Computed values

[PET-OMAD-S (machine-learned potential)] intermetallic Sc4IrCu2Zn in R-3m, No. 166: enthalpy of formation = -0.53 eV atom⁻¹